[DFT (PBEsol)] Mg4Al2Ta2SeN7 [Cc], middle pair: E_int of the pair (< 0 for attraction) = -0.829 eV
[optPBE-vdW] Cd2Sn4Zn2O7N [Cm], middle pair (remark: doubtful: it includes the strain energy of another functional's geometry): E_int of the pair (< 0 for attraction) = -0.861 eV
[OFR2] Cu10In5B5As2S18 [P1], far configuration (remark: doubtful: it includes the strain energy of another functional's geometry): E_int of the pair (< 0 for attraction) = -0.021 eV
[PET-OMat-S (machine-learned potential)] GdTi7C8 [P4/mmm], far configuration: E_int of the pair (< 0 for attraction) = 0.095 eV
[MACE-MPA-0 (machine-learned potential)] Sc6Al2PO11 [P1], dopants close together: E_int of the pair (< 0 for attraction) = -3.628 eV
[PET-OMat-S+D3(BJ) (machine-learned potential)] Ga7NiSb8 [P-4m2], far configuration: E_int of the pair (< 0 for attraction) = 0.060 eV
[DFT (PBEsol)] Mo10B5C [P2], dopants close together (remark: doubtful: the cell, or its vacuum, may be too small for this result): E_int of the pair (< 0 for attraction) = -0.400 eV
[DFT (PBEsol)] K8Au2TeCl5 [Cmmm], far configuration (remark: doubtful): E_int of the pair (< 0 for attraction) = 0.008 eV
[PET-OMat-S (machine-learned potential)] ReGe5N6O3 [P1], far pair: E_int of the pair (< 0 for attraction) = 0.098 eV
[hybrid DFT (HSE06)] Ti7VMo4Co4 [Fd-3m], far configuration (remark: doubtful: it includes the strain energy of another functional's geometry): E_int of the pair (< 0 for attraction) = 0.285 eV
[HSE03] Sn3InGe11C3 [P1], far configuration (remark: doubtful: it includes the strain energy of another functional's geometry): E_int of the pair (< 0 for attraction) = -1.131 eV
[r²SCAN+SOC] Ti9Ta2Pd16 [Fmm2], far pair (remark: doubtful: it includes the strain energy of another functional's geometry): E_int of the pair (< 0 for attraction) = 0.161 eV
[DFT (r2SCAN)] Ba2ZnSi2SO6 [P1], far pair: E_int of the pair (< 0 for attraction) = 0.457 eV
[hybrid DFT (HSE06)] Ti6O11Cl [Cm], far configuration (remark: doubtful: it includes the strain energy of another functional's geometry): E_int of the pair (< 0 for attraction) = 1.350 eV
[mBEEF] Ag5SnP2Se8 [P1], middle pair (remark: doubtful: it includes the strain energy of another functional's geometry): E_int of the pair (< 0 for attraction) = -0.390 eV
[r²SCAN+SOC] Mo15Si2Sb10 [C2/m], far pair (remark: doubtful: it includes the strain energy of another functional's geometry): E_int of the pair (< 0 for attraction) = -0.116 eV